Calculated properties

| Formula | Symmetry | Case | Method | Remark | ⁷⁵As hyperfine principal component A_1 (ordered by increasing magnitude) [MHz] | ⁷⁵As principal hyperfine coupling constant of intermediate magnitude [MHz] | ⁷⁵As principal hyperfine coupling constant of largest magnitude [MHz] |
|---|---|---|---|---|---|---|---|
| zinc-blende GaAs | F-43m | Ti on Ga's site, charge -1, spin 1, about Td symmetry, nucleus: As with 4 Ga at 2.44 to 2.45 Å, 6.21 Å from the atom with the most spin, mean of 12 alike | HSE06 | the isotropic part lacks core polarization; in a test radical the isotropic part was over 25% off the all-electron value | 1.65 | 1.70 | 2.32 |